crystal; symmetry; case; theory; result
bixbyite In2O3; Ia-3; N on O's site next to Ti on In's site, charge +3, spin 1/2, on the In site with 6 O at a mean 2.19 Å, about C1 symmetry, nucleus: In with 5 O at 2.12 to 2.17 Å and 1 N at 2.52 Å, 2.52 Å from the atom with the most spin; PBEsol on HSE06 geometries; "quadrupole coupling eQVzz/h of ¹¹⁵In 175 MHz; net spin on the atom (in its Voronoi cell) 0.012 electrons"
anatase TiO2(001) surface hydroxylated with 4.7 singly coordinated (terminal) OH per nm²; -; reaction O-H* + GaMe3 → O-GaMe2* + CH4 (first ligand exchange), surface supercell of 1.28 nm²; r2SCAN+rVV10; "H-C distance at the transition state (a bond that the reaction forms) 1.44 Å; Ga-O distance at the transition state (a bond that the reaction forms) 2.03 Å; O-H distance at the transition state (a bond that the reaction breaks) 1.19 Å; Ga-C distance at the transition state (a bond that the reaction breaks) 2.15 Å; lower bound on the transition state's imaginary frequency 973 cm-1"